Q: What does rVV10 give for C6H6Se4 (P21)?
A: The volume is 14 Å³/atom.

Q: What does DFT-r2SCAN give for Sc8C2N2Se3S (C2/m) (-3% biaxial strain parallel to (001))?
A: The density of states within about 0.4 eV of the Fermi level is 0.256 states/eV per atom, the energy relative to the unstrained cell is 27.33 meV/atom and the mean in-plane stress, positive in tension is -9.605 GPa.